Pd₆SnSb (P4/mmm, tetragonal); r²SCAN; volume-normalized absorption cross section of a small nanosphere in water (400–700 nm): 14 μm²/μm³; volume-normalized absorption cross section of a small nanosphere in water (700–1350 nm): 2.8 μm²/μm³
BaAg5Al2 (Immm); r²SCAN; volume-normalized absorption cross section of a small nanosphere in water (400–700 nm): 33 μm²/μm³; volume-normalized absorption cross section of a small nanosphere in water (700–1350 nm): 3.1 μm²/μm³
LaZn₂P₂ (P3̄m1, trigonal); r²SCAN; volume-normalized absorption cross section of a small nanosphere in water (400–700 nm): 8.5 μm²/μm³; volume-normalized absorption cross section of a small nanosphere in water (700–1350 nm): 11 μm²/μm³
SrZn₂Ga₃ (P6/mmm, hexagonal); r²SCAN; volume-normalized absorption cross section of a small nanosphere in water (400–700 nm): 11 μm²/μm³; volume-normalized absorption cross section of a small nanosphere in water (700–1350 nm): 3.6 μm²/μm³
PdInTiTe3 (P21/m); r²SCAN+rVV10; volume-normalized absorption cross section of a small nanosphere in water (400–700 nm): 13 μm²/μm³; volume-normalized absorption cross section of a small nanosphere in water (700–1350 nm): 4.6 μm²/μm³
CaMg₂In (Pmmn, orthorhombic); r²SCAN; volume-normalized absorption cross section of a small nanosphere in water (400–700 nm): 16 μm²/μm³; volume-normalized absorption cross section of a small nanosphere in water (700–1350 nm): 4.2 μm²/μm³
Mg₃GaBi₂ (C2/m, monoclinic); r²SCAN+rVV10; volume-normalized absorption cross section of a small nanosphere in water (400–700 nm): 9.2 μm²/μm³; volume-normalized absorption cross section of a small nanosphere in water (700–1350 nm): 4.1 μm²/μm³
TaNbPd2 (Pmmm); r²SCAN; volume-normalized absorption cross section of a small nanosphere in water (400–700 nm): 17 μm²/μm³; volume-normalized absorption cross section of a small nanosphere in water (700–1350 nm): 3.8 μm²/μm³
Sc2S3-type Yb₂Se₃; r²SCAN+rVV10; volume-normalized absorption cross section of a small nanosphere in water (400–700 nm): 4.7 μm²/μm³; volume-normalized absorption cross section of a small nanosphere in water (700–1350 nm): 16 μm²/μm³
Mg₄InSn₃ (Pmmm, orthorhombic); r²SCAN; volume-normalized absorption cross section of a small nanosphere in water (400–700 nm): 8.5 μm²/μm³; volume-normalized absorption cross section of a small nanosphere in water (700–1350 nm): 3.7 μm²/μm³
MgAl₅ (P6̄m2, hexagonal); r²SCAN; volume-normalized absorption cross section of a small nanosphere in water (400–700 nm): 2.0 μm²/μm³; volume-normalized absorption cross section of a small nanosphere in water (700–1350 nm): 0.60 μm²/μm³
MgNbZnIn (Pmmm); r²SCAN; volume-normalized absorption cross section of a small nanosphere in water (400–700 nm): 13 μm²/μm³; volume-normalized absorption cross section of a small nanosphere in water (700–1350 nm): 5.3 μm²/μm³
MnSnSb (Fmmm, orthorhombic); r²SCAN; volume-normalized absorption cross section of a small nanosphere in water (400–700 nm): 11 μm²/μm³; volume-normalized absorption cross section of a small nanosphere in water (700–1350 nm): 2.8 μm²/μm³
MgCu4Sn-type GdMgNi₄; r²SCAN; volume-normalized absorption cross section of a small nanosphere in water (400–700 nm): 20 μm²/μm³; volume-normalized absorption cross section of a small nanosphere in water (700–1350 nm): 4.1 μm²/μm³
HfNbAl₂ (P4/mmm, tetragonal); r²SCAN; volume-normalized absorption cross section of a small nanosphere in water (400–700 nm): 16 μm²/μm³; volume-normalized absorption cross section of a small nanosphere in water (700–1350 nm): 5.4 μm²/μm³
LaY₂Cu₆ (P6/mmm, hexagonal); r²SCAN; volume-normalized absorption cross section of a small nanosphere in water (400–700 nm): 27 μm²/μm³; volume-normalized absorption cross section of a small nanosphere in water (700–1350 nm): 3.1 μm²/μm³
Co₂HfGe (Fm3̄m, cubic); r²SCAN; volume-normalized absorption cross section of a small nanosphere in water (400–700 nm): 7.3 μm²/μm³; volume-normalized absorption cross section of a small nanosphere in water (700–1350 nm): 2.5 μm²/μm³
Sc₂SiAs (Cmcm, orthorhombic); r²SCAN; volume-normalized absorption cross section of a small nanosphere in water (400–700 nm): 12 μm²/μm³; volume-normalized absorption cross section of a small nanosphere in water (700–1350 nm): 5.7 μm²/μm³
Pd₆Sn₂Se (P6̄2m, hexagonal); r²SCAN; volume-normalized absorption cross section of a small nanosphere in water (400–700 nm): 21 μm²/μm³; volume-normalized absorption cross section of a small nanosphere in water (700–1350 nm): 4.7 μm²/μm³
KLi₆ZrO₆ (R3̄m, rhombohedral); r²SCAN; volume-normalized absorption cross section of a small nanosphere in water (400–700 nm): 3.7 μm²/μm³; volume-normalized absorption cross section of a small nanosphere in water (700–1350 nm): 22 μm²/μm³
La2NiZn (P21/m); r²SCAN; volume-normalized absorption cross section of a small nanosphere in water (400–700 nm): 20 μm²/μm³; volume-normalized absorption cross section of a small nanosphere in water (700–1350 nm): 5.1 μm²/μm³
Ca₂RhC₂ (P3̄m1, trigonal); r²SCAN; volume-normalized absorption cross section of a small nanosphere in water (400–700 nm): 18 μm²/μm³; volume-normalized absorption cross section of a small nanosphere in water (700–1350 nm): 12 μm²/μm³
BaPd₄Ag₈ (I4/mmm, tetragonal); r²SCAN; volume-normalized absorption cross section of a small nanosphere in water (400–700 nm): 26 μm²/μm³; volume-normalized absorption cross section of a small nanosphere in water (700–1350 nm): 5.7 μm²/μm³
Mg₂InGa₂ (P4/mbm, tetragonal); r²SCAN; volume-normalized absorption cross section of a small nanosphere in water (400–700 nm): 8.4 μm²/μm³; volume-normalized absorption cross section of a small nanosphere in water (700–1350 nm): 1.1 μm²/μm³